Computed values

- rhombohedral ordered Ga₀.₅Al₁.₅PBi (R3m), +0.75% biaxial strain parallel to (0001): r²SCAN+SOC strain energy per atom 1.141 meV atom⁻¹, ⟨σ∥⟩ (tension positive) 0.930 GPa
- trigonal Mn₃LiS₄F₂ (P3̄m1), [112̄0] axis strained uniaxially by -1%: HSE06 hybrid DFT calculated E_gap 0.0 eV
- hexagonal KGeSb (P6₃mc): PET-OMAD-S (machine-learned potential) bulk modulus B 27 GPa
- trigonal In₃PSb₂ (P3m1): r2SCAN meta-GGA (remark: without LO-TO splitting) ω_max(Γ) 297 1/cm